Computed values

## orthorhombic HfCoAs (space group Pnma, #62)
DFT (LDA) results
DOS within ~0.4 eV of EF: 0.454 states/eV per atom

## ZrSOI2 (space group P-1)
HSE06+D3 results
calculated electronic band gap: 2.98 eV

## rhombohedral Ba8Pd3Cu (space group R-3m, #166), In_{Pd}, 1 out of 6
DFT-HSE06 results
DOS within ~0.4 eV of EF: 0.728 states/eV per atom

## cubic Nb4GeSe8 (space group F-43m, #216), (001) face, t_film = 5.2 Å
DFT-HSE06 results
remark: doubtful: the run may have ended in a false, metastable or unconverged electronic or spin state
calculated electronic band gap: 0.00 eV

## rhombohedral YNi4GaAl2 (space group R-3m, #166), (11-20) face, t_film = 8.0 Å
DFT (LDA) results
remark: doubtful: it includes the strain energy of another functional's geometry
surface energy: 1.91 J m-2

## tetragonal Ta5W4Ru (space group P4/mmm, #123), (110) face, t_film = 4.5 Å
rev-vdW-DF2 results
work function φ: 4.88 eV

## La4CoBi2 (space group Cmmm)
DFT-HSE06 results
volume per atom: 30.7 Å³ per atom

## MgScNi4 (space group F-43m)
MS0 results
DOS within ~0.4 eV of EF: 0.724 states/eV per atom